Computed values

Calculations on the point defect Ga_Pt (next to 4 Mo and 8 W) in ordered W1.5Mo1.5Pt (space group P4mm) (1/8 substitution) with hybrid DFT (HSE06) yield a D(E) averaged from about 0.4 eV below to about 0.4 eV above EF of 0.579 states/eV per atom.
Calculations on LaGa2SiGe (space group P3m1) with r2SCAN+D3(BJ)+SOC yield a D(E) averaged from about 0.4 eV below to about 0.4 eV above EF of 0.322 states/eV per atom.
Calculations on the (100) surface of Y-Pd-Zn compound YPd2Zn4 (space group P42/mnm) (11.0 Å thick film) with r2SCAN+D3(BJ)-ATM yield a specific surface energy of 1.77 J/m2.
Calculations on the (001) surface of BaSe3 (barium selenide) (space group Cmcm) (14.6 Å thick film) with DFT (r2SCAN) yield a specific surface energy of 0.24 J/m2.